Formula	Space group	System	Functional	Remark	Result
CsZnBi	P4/nmm	-	DFT-PBEsol	-	wavenumber of the lowest-lying optical phonon at the Brillouin zone centre (negative if imaginary) 32.01 cm-1
CoB	Pnma, orthorhombic	-	AM05	-	density of states within about 0.2 eV of the Fermi energy 0.209 states/eV per atom
Ti₇In₄	R3̄m, rhombohedral	+1% uniaxial strain along [0001], other dimensions held	BEEF-vdW	doubtful	total magnetic moment per atom 0.2 Bohr magnetons per atom
Zn₂In₂GaGe	P1, triclinic	+1.6% biaxial strain in the (001) plane, other dimensions held	DFT-PBEsol	-	density of states within about 0.2 eV of the Fermi energy 0.339 states/eV per atom; energy relative to the unstrained structure 4.243 meV per atom; average in-plane stress (tensile positive) 2.075 GPa